DFT results

Formula  Symmetry  System  Theory  Remark  Result
LiCd2GaSe3S  Cm  Cm order with 50% unlike pairs  GGA-PBEsol  -  formation energy -0.7 eV/atom
ZnAs₂Te  R3m  +1% (0001) biaxial strain  r2SCAN+D4  doubtful  electron effective mass 0.24 m_e
Sb₇GaP₂As₆  Pmm2  -  PET-MAD-S 1.6 (machine-learned potential)  doubtful: it relaxed to a cell whose proportions differ from the given one's by over 8%  volume 31 Å³/atom
PbCuF4  C2/m  -  HSE  -  electron effective mass 1.61 m_e